r²SCAN predicts that a (100)-oriented surface of Ti5WZn2 intermetallic [I4/mmm] (film 9.0 angstroms in thickness) has a surface energy σ of 2.09 J/m2.
HSE06 gives a (010)-oriented surface of La3Co2Ga3 intermetallic [C2/m] (film 8.7 angstroms in thickness) (remark: doubtful: it includes the strain energy of another functional's geometry) a surface energy σ of 1.31 J/m2.
PBEsol predicts that the (001) surface of ZrNb2Mo2 [Cmcm] (9.3 Å film) has a surface energy σ of 2.36 J/m2.
LDA predicts that the (010) surface of TiFeSi [Pnma] (9.7 Å film) (remark: doubtful: it includes the strain energy of another functional's geometry) has a surface energy σ of 3.06 J/m2.
PET-OMat-S (machine-learned potential) predicts that a (111)-oriented surface of hafnium aluminum nitride Hf6Al2N [Fm-3m] (film 10.0 angstroms in thickness) has a surface energy σ of 1.62 J/m2.
SevenNet-l3i5 (machine-learned potential) gives the (110) surface of TiV4Pt5 [P4/mmm] (7.6 Å film) a surface energy σ of 2.08 J/m2.
PBEsol gives the (100) surface of YTi2Al4 [I4/mmm] (6.8 Å film) a surface energy σ of 1.85 J/m2.
r2SCAN+SOC predicts that a (110)-oriented surface of Y3AgZn2 intermetallic [P4/mmm] (film 10.0 angstroms in thickness) has a surface energy σ of 1.14 J/m2.
PBEsol predicts that a (11-20)-oriented surface of Sc4Pd2AuIn intermetallic [R-3m] (film 7.1 angstroms in thickness) has a surface energy σ of 1.25 J/m2.
PBEsol predicts that a (100)-oriented surface of FePt4Pd4 intermetallic [I4/mmm] (film 8.2 angstroms in thickness) has a surface energy σ of 2.33 J/m2.
HSE06 predicts that a (11-20)-oriented surface of barium copper silicide BaCuSi [P-6m2] (film 12.3 angstroms in thickness) (remark: doubtful: it includes the strain energy of another functional's geometry) has a surface energy σ of 0.77 J/m2.
HSE06 gives a (100)-oriented surface of ZrPd6Au2 intermetallic [C2/m] (film 16.8 angstroms in thickness) (remark: doubtful: it includes the strain energy of another functional's geometry) a surface energy σ of 1.49 J/m2.